Relaxed structures from a DFT study of HCOO adsorbed on Mo(321) precovered with 5.4 I per nm²

They can include metastable forms and reference structures, such as a clean host or a free molecule. Learned potentials proposed many of the starting structures, and made any amorphous part.

A slab (CHI6Mo66O2), relaxed in rev-vdW-DF2 with the first 30 atoms held:
76
Lattice="9.9571 0 0 -1.9914 11.1768 0 0 0 25" pbc="T T F"
Mo 0 0 6
Mo 7.966 1.863 6
Mo 5.974 3.726 6
Mo 3.983 5.588 6
Mo 1.991 7.451 6
Mo 0 9.314 6
Mo 2.987 0.532 6.841
Mo 0.996 2.395 6.841
Mo 8.961 4.258 6.841
Mo 6.97 6.121 6.841
Mo 4.978 7.983 6.841
Mo 2.987 9.846 6.841
Mo 5.974 1.065 7.683
Mo 3.983 2.927 7.683
Mo 1.991 4.79 7.683
Mo 0 6.653 7.683
Mo 7.966 8.516 7.683
Mo 5.974 10.379 7.683
Mo 8.961 1.597 8.525
Mo 6.97 3.46 8.525
Mo 4.978 5.322 8.525
Mo 2.987 7.185 8.525
Mo 0.996 9.048 8.525
Mo -0.996 10.911 8.525
Mo 3.983 0.266 9.366
Mo 1.991 2.129 9.366
Mo 0 3.992 9.366
Mo 7.966 5.854 9.366
Mo 5.974 7.717 9.366
Mo 3.983 9.58 9.366
Mo 6.988 0.794 10.217
Mo 5.005 2.667 10.219
Mo 3.005 4.519 10.217
Mo 1.01 6.386 10.21
Mo -0.974 8.248 10.215
Mo 6.976 10.121 10.213
Mo 0.043 10.615 11.046
Mo 0.043 1.312 11.079
Mo 8.017 3.173 11.055
Mo 6.017 5.05 11.053
Mo 4.023 6.901 11.074
Mo 2.037 8.764 11.052
Mo 5.007 0.008 11.867
Mo 2.999 1.834 11.913
Mo 1.022 3.722 11.877
Mo -0.949 5.579 11.889
Mo 6.98 7.449 11.864
Mo 4.995 9.318 11.938
Mo 6.01 2.351 12.715
Mo 3.987 4.178 12.746
Mo 0.007 7.921 12.736
Mo 7.975 9.779 12.737
Mo 7.989 0.478 12.787
Mo 2.032 6.075 12.755
Mo 6.965 4.811 13.446
Mo 1.04 1.118 13.473
Mo 8.958 2.978 13.49
Mo 4.983 6.701 13.498
Mo 2.963 8.615 13.482
Mo 0.994 10.318 13.464
Mo 4.051 1.527 14.303
Mo 1.889 3.481 14.319
Mo 0.021 5.224 14.328
Mo 7.945 7.216 14.282
Mo 5.975 8.915 14.367
Mo 3.88 11.004 14.416
I 5.324 3.837 15.477
I 2.66 6.714 15.538
I -0.889 9.692 15.49
I 8.193 1.26 15.605
O 5.518 9.019 16.41
O 3.695 10.335 16.437
I 2.331 1.982 16.638
I 8.7 5.902 16.708
C 4.539 9.582 16.999
H 4.426 9.396 18.082

A slab (CHI6Mo66O2), relaxed in rev-vdW-DF2 with the first 30 atoms held:
76
Lattice="9.9571 0 0 -1.9914 11.1768 0 0 0 25" pbc="T T F"
Mo 0 0 6
Mo 7.966 1.863 6
Mo 5.974 3.726 6
Mo 3.983 5.588 6
Mo 1.991 7.451 6
Mo 0 9.314 6
Mo 2.987 0.532 6.841
Mo 0.996 2.395 6.841
Mo 8.961 4.258 6.841
Mo 6.97 6.121 6.841
Mo 4.978 7.983 6.841
Mo 2.987 9.846 6.841
Mo 5.974 1.065 7.683
Mo 3.983 2.927 7.683
Mo 1.991 4.79 7.683
Mo 0 6.653 7.683
Mo 7.966 8.516 7.683
Mo 5.974 10.379 7.683
Mo 8.961 1.597 8.525
Mo 6.97 3.46 8.525
Mo 4.978 5.322 8.525
Mo 2.987 7.185 8.525
Mo 0.996 9.048 8.525
Mo -0.996 10.911 8.525
Mo 3.983 0.266 9.366
Mo 1.991 2.129 9.366
Mo 0 3.992 9.366
Mo 7.966 5.854 9.366
Mo 5.974 7.717 9.366
Mo 3.983 9.58 9.366
Mo 6.985 0.806 10.214
Mo 5.009 2.667 10.212
Mo 3.01 4.529 10.229
Mo 1.014 6.369 10.218
Mo -0.977 8.255 10.21
Mo 6.984 10.126 10.212
Mo 0.042 1.314 11.078
Mo 8.017 3.177 11.077
Mo 6.02 5.045 11.053
Mo 4.018 6.906 11.058
Mo 2.027 8.757 11.053
Mo 0.03 10.623 11.054
Mo 6.983 7.44 11.819
Mo 4.995 0.014 11.858
Mo 3.019 1.832 11.871
Mo 1.022 3.712 11.929
Mo -0.962 5.608 11.889
Mo 5.005 9.313 11.896
Mo 6.019 2.379 12.746
Mo 3.997 4.184 12.704
Mo 0.01 7.941 12.738
Mo 7.97 9.757 12.738
Mo 7.979 0.462 12.774
Mo 1.988 6.06 12.824
Mo 9.005 3.084 13.491
Mo 6.941 4.843 13.516
Mo 4.994 6.672 13.462
Mo 3.005 8.646 13.474
Mo 0.992 10.326 13.484
Mo 1.002 1.043 13.556
Mo 3.983 1.578 14.258
Mo 2.017 3.384 14.289
Mo 7.945 7.177 14.254
Mo 6.033 8.939 14.335
Mo 3.966 10.88 14.319
Mo 0.028 5.28 14.454
I 8.78 1.149 15.457
I 3.02 6.796 15.515
I 5.668 3.388 15.651
I 2.484 0.007 16.087
O 5.727 9.154 16.403
O 3.926 10.498 16.421
I -1.042 6.927 16.735
I 1.089 3.832 16.838
C 4.796 9.78 16.997
H 4.748 9.698 18.098

A slab (CHI6Mo66O2), relaxed in rev-vdW-DF2 with the first 30 atoms held:
76
Lattice="9.9571 0 0 -1.9914 11.1768 0 0 0 25" pbc="T T F"
Mo 0 0 6
Mo 7.966 1.863 6
Mo 5.974 3.726 6
Mo 3.983 5.588 6
Mo 1.991 7.451 6
Mo 0 9.314 6
Mo 2.987 0.532 6.841
Mo 0.996 2.395 6.841
Mo 8.961 4.258 6.841
Mo 6.97 6.121 6.841
Mo 4.978 7.983 6.841
Mo 2.987 9.846 6.841
Mo 5.974 1.065 7.683
Mo 3.983 2.927 7.683
Mo 1.991 4.79 7.683
Mo 0 6.653 7.683
Mo 7.966 8.516 7.683
Mo 5.974 10.379 7.683
Mo 8.961 1.597 8.525
Mo 6.97 3.46 8.525
Mo 4.978 5.322 8.525
Mo 2.987 7.185 8.525
Mo 0.996 9.048 8.525
Mo -0.996 10.911 8.525
Mo 3.983 0.266 9.366
Mo 1.991 2.129 9.366
Mo 0 3.992 9.366
Mo 7.966 5.854 9.366
Mo 5.974 7.717 9.366
Mo 3.983 9.58 9.366
Mo 6.994 0.8 10.231
Mo 4.997 2.656 10.223
Mo 3.012 4.519 10.219
Mo 1.017 6.395 10.203
Mo -0.983 8.255 10.217
Mo 6.984 10.121 10.204
Mo 0.025 10.639 11.034
Mo 0.044 1.319 11.068
Mo 8.007 3.175 11.073
Mo 6.02 5.036 11.054
Mo 4.023 6.909 11.064
Mo 2.043 8.756 11.067
Mo 1.028 3.723 11.849
Mo 6.991 7.478 11.834
Mo 3.027 1.853 11.915
Mo -0.965 5.572 11.904
Mo 4.992 9.294 11.932
Mo 2.994 11.152 11.86
Mo 7.965 0.457 12.742
Mo 4.002 4.193 12.746
Mo 1.996 6.065 12.735
Mo -0.008 7.944 12.716
Mo 5.995 2.33 12.799
Mo 7.996 9.81 12.751
Mo 1.038 10.399 13.422
Mo 0.964 1.148 13.488
Mo 8.977 2.925 13.503
Mo 6.986 4.927 13.476
Mo 5.005 6.651 13.476
Mo 2.991 8.539 13.578
Mo 4.011 1.516 14.322
Mo 1.982 3.5 14.31
Mo 0.036 5.254 14.285
Mo 7.951 7.204 14.304
Mo 3.955 10.879 14.343
Mo 6.026 8.951 14.378
I 6.942 3.06 15.511
I 3.139 6.157 15.485
I -1.826 10.635 15.566
I 1.822 9.643 16.035
O 4.738 11.146 16.359
O 5.473 9.027 16.458
I -0.843 6.416 16.698
I 2.917 2.446 16.75
C 5.114 10.117 16.998
H 5.131 10.171 18.102

A slab (I6Mo66), relaxed in rev-vdW-DF2 with the first 30 atoms held:
72
Lattice="9.9571 0 0 -1.9914 11.1768 0 0 0 25" pbc="T T F"
Mo 0 0 6
Mo 7.966 1.863 6
Mo 5.974 3.726 6
Mo 3.983 5.588 6
Mo 1.991 7.451 6
Mo 0 9.314 6
Mo 2.987 0.532 6.841
Mo 0.996 2.395 6.841
Mo 8.961 4.258 6.841
Mo 6.97 6.121 6.841
Mo 4.978 7.983 6.841
Mo 2.987 9.846 6.841
Mo 5.974 1.065 7.683
Mo 3.983 2.927 7.683
Mo 1.991 4.79 7.683
Mo 0 6.653 7.683
Mo 7.966 8.516 7.683
Mo 5.974 10.379 7.683
Mo 8.961 1.597 8.525
Mo 6.97 3.46 8.525
Mo 4.978 5.322 8.525
Mo 2.987 7.185 8.525
Mo 0.996 9.048 8.525
Mo -0.996 10.911 8.525
Mo 3.983 0.266 9.366
Mo 1.991 2.129 9.366
Mo 0 3.992 9.366
Mo 7.966 5.854 9.366
Mo 5.974 7.717 9.366
Mo 3.983 9.58 9.366
Mo 6.987 0.789 10.215
Mo 4.994 2.667 10.205
Mo 3.014 4.525 10.218
Mo 1.007 6.391 10.217
Mo -0.973 8.241 10.215
Mo 6.993 10.114 10.226
Mo 0.037 1.307 11.037
Mo 8.01 3.168 11.066
Mo 6.023 5.042 11.067
Mo 4.029 6.898 11.052
Mo 2.038 8.774 11.079
Mo 0.04 10.624 11.063
Mo 5.004 0.007 11.869
Mo 3.004 1.841 11.897
Mo 1.003 3.708 11.887
Mo -0.979 5.594 11.931
Mo 7.006 7.445 11.871
Mo 4.998 9.293 11.919
Mo 6.017 2.352 12.731
Mo 3.983 4.198 12.727
Mo 2.017 6.08 12.732
Mo 7.98 9.822 12.735
Mo 7.964 0.475 12.76
Mo 0.021 7.947 12.777
Mo 8.987 2.928 13.45
Mo 0.995 1.082 13.51
Mo 6.925 4.824 13.503
Mo 5.001 6.636 13.485
Mo 3.03 8.589 13.479
Mo 0.994 10.401 13.494
Mo 3.963 1.523 14.273
Mo 1.941 3.567 14.277
Mo -0.04 5.207 14.301
Mo 6.049 8.971 14.296
Mo 3.989 10.929 14.322
Mo 7.912 7.262 14.352
I 3.063 6.086 15.507
I 6.213 2.788 15.584
I 0.116 8.816 15.617
I 1.878 1.623 16.283
I 8.51 5.672 16.695
I 5.101 9.931 16.721
